DFT results

* Cu4PtNb (F-43m, #216): r2SCAN formation energy from the elements -0.19 eV/atom
* HfBi12O20 (I23, #197), (001) in-plane biaxial strain of +1.2%: PBEsol electron effective mass 0.51 m₀
* AuAgSiSSe2 (P21, #4): SOGGA11-X (remark: doubtful: the result may owe much to the strain of another method's geometry) optical absorption threshold at 10 per micron 5.050 eV, spectral reflectance at 589 nm 14.65 %, RI at 589 nm 2.240, RI at 193 nm 3.193, k at 193 nm 0.969
* Pd3AuY2 (P4mm, #99), +1.5% [100] uniaxial strain: HISS volume per atom 19.7 Å3/atom